Simulation summary

formula, space group, system, theory, remark, result, lab value
TaMoC2, P4/mmm, -, r2SCAN, -, density of states within about 0.2 eV of the Fermi energy 0.437 states/eV per atom; average band velocity magnitude at E_F 7.251 10⁵ m/s, -
Fe2Pt3, R-3m, magnetic moments reversed on every other (11-20) plane, LDA, doubtful, magnetic moment 0.00 μB per atom, -
Sc5AlN6, C2/m, -0.5% [100] uniaxial strain, PBE, -, strain energy per atom 0.373 meV/atom; tension-positive uniaxial stress -1.960 GPa, -
BAlAsSb, P3m1, at 4 GPa, CHGNet 0.3.0 (machine-learned potential), -, mean atomic volume 19.7 Å3/atom, -
LaZn2, P6/mmm, -, PBEsol, -, length of lattice vector a 4.605 Å; lattice parameter c 3.506 Å; density 6.953 g/cm^3; mean NN distance 2.834 Å; smallest first-neighbour distance of zinc 2.659 Å; longest Zn–X distance (X = first-shell neighbor) 2.659 Å, -
Ga5P4As, R3m, +4.5% shear strain between [0001] and [1-100], PBE, -, strain energy per atom 5.724 meV/atom; τ 1.882 GPa, -
alpha-silicon nitride, -, -0.5% [11-20] uniaxial strain, PBEsol, -, strain energy per atom 0.292 meV/atom; tension-positive uniaxial stress -1.671 GPa, -
FeAs4, C2/c, "(100) biaxial strain, ε = +3%", PBE0, "doubtful: the step to a band edge, which was taken from another method's bands, may not hold here", calculated min. direct gap 2.471 eV, -
In4AuSb5, R3m, -, PBE, -, mean atomic volume 35.0 Å3/atom, -
cubic lithium bismuthide, Fm-3m, "(001) biaxial strain, ε = -1.2%", PBE0@PBE, -, calculated bandgap energy 1.42 eV, unstrained Li3Bi (Fm-3m): band gap 0.7 eV (thermal gap)
WTiGe2Si2, P4mm, -, PBEsol, -, enthalpy of formation -0.33 eV atom⁻¹, -
MnCdSeTe, P3m1, -, PBE, -, density of states within about 0.2 eV of the Fermi energy 0.303 states/eV per atom; average band velocity magnitude at E_F 3.099 10⁵ m/s; electron spin polarization in an energy window around E_F -2.27 %; highest spin moment of any atom 4.119 μB, -